First-principles data

AgInCl4 (I-4), on the lattice of NaInCl4 by r2SCAN meta-GGA → mean distance to the nearest neighbour 2.428 Å, mean distance from the Ag site to its 4 nearest neighbours 2.641 Å
InAl5P4As2 (P3m1) by HSE06 hybrid DFT → computed smallest direct gap 2.094 eV
YAgSe2 (#25) by r2SCAN meta-GGA → energy of formation -1.34 eV/atom
MgNiZn (#74) by GGA-PBEsol → phonon-limited resistivity at 300 K 7.8 μΩ cm
ZrIr2Ni (#123) by BEEF-vdW → density of states within about 0.2 eV of the Fermi level 0.896 states/eV per atom, mean Fermi velocity 3.521 10⁵ m/s, Drude plasma energy (mean over directions) 5.132 eV, Drude plasma energy (in the basal plane) 5.434 eV, Drude plasma energy (along c) 4.466 eV, resistivity times mean free path, ρλ (mean over directions) 8.823 10⁻¹⁶ Ω m²
Sr2NaLaIr (#123) by PET-MAD-S 1.6 (machine-learned potential) (remark: without LO-TO splitting) → top optical phonon 152 cm-1
Zn2Al2S2Se3 (#164) by HSE06+D3 (remark: without LO-TO splitting) → top optical phonon 577 cm-1
B2BrI5 (Pm), at 2 GPa by TASK → computed smallest direct gap 3.536 eV
Y2HfIn3 (P4/mmm), on the lattice of Sc2HfIn3 by r²SCAN+SOC → density of states within about 0.2 eV of the Fermi level 0.757 states/eV per atom
ZnTiF6 (Fm-3m), -1.5% biaxial strain in the (001) plane by HSE06 hybrid DFT → computed band gap 6.57 eV
AgMn2AlO4 (I-42m) by HSE06 hybrid DFT (remark: not the ground state) → largest spin moment on one atom 4.306 μB
Mg3La (#221) by HSE06 hybrid DFT → lowest optical phonon at the zone centre (negative if imaginary) 124.1 cm⁻¹
Mg2Hg2S3Se (P3m1), on the lattice of Mg2Cd2S3Se by GGA-PBEsol → lowest optical phonon at the zone centre (negative if imaginary) 20.27 cm⁻¹
MgZn6Te7 (#160) by HLE16 → computed smallest direct gap 2.162 eV
Ti2TaMo3 (#65) by AM05 → energy of formation -0.08 eV/atom
Zn2HgAsI3 (Pm) by r²SCAN+D3(BJ) (remark: doubtful) → mean electronic relative permittivity 5.879, long-wavelength refractive index (mean over directions) 2.425
HfV2N (#129) by HSE06 hybrid DFT → computed band gap 0.00 eV
ordered SrPb2Te2.5S0.5 (#12) by DFT-LDA → mean electron mass 0.17 m_e
TiNi2Ga (#123) by PET-OMat-S (machine-learned potential) → lowest optical phonon at the zone centre (negative if imaginary) 133.9 cm⁻¹
Mg3PBr3 (Pm-3m) by GGA-PBEsol → hole mass (harmonic mean over directions) 0.536 m_e, shear modulus (Hill average) 33.29 GPa, Young's modulus (Hill average) 81.88 GPa, elastic constant C11 101.0 GPa, elastic constant C12 25.27 GPa
SnPbSi2Se6 (#149) by rVV10 → elastic constant C44 2.10 GPa, Poisson's ratio (Hill average) 0.342
Rb4SnP2 (#166) by SevenNet-0 (machine-learned potential) → volume 41.5 Å³/atom
Sr2CuO3 (#71), +1% strain applied along the [001] axis by HSE06 hybrid DFT → lowest optical phonon at the zone centre (negative if imaginary) 115.1 cm⁻¹
Ta2WCo (#225) by SevenNet-0 (machine-learned potential) → energy of formation -0.13 eV/atom